First-principles data

## K2CoNpO6 [I4/mmm]
r2SCAN+U results
zz component of the K electric-field-gradient tensor in its principal axis system: 0.139 ×10²¹ V/m²
EFG asymmetry parameter η at the K site: 0.17
magnitude of e²qQ/h at the K site: 0.203 MHz
highest pure quadrupole resonance frequency of potassium: 0.102 MHz
zz component of the Co electric-field-gradient tensor in its principal axis system: -4.23 ×10²¹ V/m²
EFG asymmetry parameter η at the Co site: 0.29

## Pr4N2Se3 [C2/c]
r2SCAN shifted to the HSE06 gap results
remark: 4f levels left out
calculated absorption onset relative to the band gap: 0.25 eV
direct optical absorption onset E_onset at 10 μm⁻¹: 3.24 eV
direct contribution to the absorption coefficient at 589 nm: 0.00 per μm
ideal solar cell efficiency for a 0.5 μm thick absorber with direct absorption only: 13.1 %

## Ca1 Li2 Se4 U1 [P2/m, monoclinic]
r²SCAN results
hole mass along the b-axis: 0.67 m_e
hole effective mass along c: 8.3 m_e

## In1 Pt2 Sr1 Zn1 [I-4m2, tetragonal]
r²SCAN results
450 nm reflectance: 51 %
550 nm reflectance: 47 %
633 nm reflectance: 52 %
650 nm reflectance: 53 %

## Ca1 Cu1 In5 [P4/mmm, tetragonal]
r²SCAN results
N(E_F): 0.38 per eV per atom

## Ca1 Ir5 Zr4 [P4/mmm, tetragonal]
r²SCAN results
spectral extent of optical hyperbolicity: 0.00 eV
average interband dielectric loss factor ε″ over the 800–2500 nm band: 38

## Ca2Ti6O11N2 [Cm]
r²SCAN results
occupation n_3d per Ti atom: 2.0
centre of gravity of the occupied Ti 3d states with respect to the top of the valence band: -3.32 eV
occupation n_2p per O atom: 4.9
centre of gravity of the occupied O 2p states with respect to the top of the valence band: -2.94 eV
occupation n_2p per N atom: 4.2
centre of gravity of the occupied N 2p states with respect to the top of the valence band: -1.38 eV

## Mg1 O1 Sc3 [Cm, monoclinic]
r²SCAN results
ε_1 at 633 nm: -3.0
dielectric loss factor ε″ at 633 nm wavelength: 15

## Au1 Mg6 Pt1 [R-3m, rhombohedral]
r²SCAN results
volume: 17.9 Å^3/atom

## ordered K₁.₅Li₀.₅Se [Ibam, orthorhombic]
r2SCAN+rVV10 results
formation energy: -1.29 eV/atom

## Co1 Mn3 O16 P4 [Pm, monoclinic]
r2SCAN+U results
volume: 11.4 Å^3/atom

## Ag1 Pt2 S4 [P2/m, monoclinic]
r2SCAN shifted to the HSE06 gap results
calculated absorption onset relative to the band gap: 0.58 eV
direct optical absorption onset E_onset at 10 μm⁻¹: 1.94 eV
direct contribution to the absorption coefficient at 589 nm: 18 per μm
ideal solar cell efficiency for a 0.5 μm thick absorber with direct absorption only: 16.8 %